Calculated properties

crystal & space group & case & method & E_vac − EF [eV] \\
\hline
YbCrO3 (ytterbium orthochromite) & Pnma & (010) surface, top layer YbO, then O & DFT-r2SCAN & 2.87 \\
(10-10) CrRhAs surface & P-62m & top layer CrRhAs, then Rh & DFT-r2SCAN & 4.64 \\
(010) oP10-chromium tetraboride surface & - & top layer B, then B and Cr & DFT-r2SCAN & 5.51 \\
(001) Nd3Pt7Sb4 surface & C2/m & top layer Pt, then NdPt & DFT-r2SCAN & 3.52 \\
(100) Ca5Pd2 surface & C2/c & top layer Ca, then Pd & DFT-r2SCAN & 2.63 \\
Ba7Sr4Ca & C2/m & (310) surface, ending in Ba7Sr4Ca over Ba7Sr4Ca & DFT-r2SCAN & 2.50 \\
(011) HfFe6Ga6 surface & Immm & top layer 2 Fe, then 2 Ga & DFT-r2SCAN & 4.03 \\
(010) CaPtGe2 surface & Cmcm & top layer CaGe2, then 2 Pt & DFT-r2SCAN & 3.50 \\
Ce4Tm11S22 & C2/m & (20-1) surface, ending in S over CeS (out of CeS3) and Tm & DFT-r2SCAN & 3.38 \\
Zr2Nb2C3 & C2/m & (20-1) surface, ending in Zr over C & DFT-r2SCAN & 3.43 \\
(001) ε-Ag3Sn surface & Pmmn & top layer 2 Ag, then AgSn & DFT-r2SCAN & 4.30 \\
(001) EuRh2P2 surface & I4/mmm & top layer Eu, then P & DFT-r2SCAN & 2.62 \\
(0001) CrNb3S6 surface & P6322 & top layer Cr, then 3 S & DFT-r2SCAN & 3.18 \\
(0001) Y5Tl3 surface & P63/mcm & top layer Y3Tl3, then 2 Y & DFT-r2SCAN & 3.71 \\
(103) BaNiCuAs2 surface & I-4m2 & top layer Cu, then As & DFT-r2SCAN & 3.56 \\
(11-21) LuCuIn surface & P-62m & top layer CuIn, then Lu & DFT-r2SCAN & 4.21 \\